{"compound": "AlLa₂O₆Rh", "space_group": "R-3", "method": "r2SCAN", "bulk modulus B [GPa]": 197}
{"compound": "C₃Ca₃CoN₃", "space_group": "P6₃/m", "method": "r2SCAN", "crystal density [g/cc]": 2.81, "energy relative to competing phases [meV/atom]": -16, "E_coh [eV per atom]": 5.54}
{"compound": "CIn₇Nb₂", "space_group": "R-3m", "method": "r2SCAN, from the optical spectrum", "Drude plasma energy ħω_p [eV]": 5.25}
{"compound": "I₆K₂MgSn", "space_group": "P312", "method": "HSE06", "Eg (HSE06) [eV]": 3.52}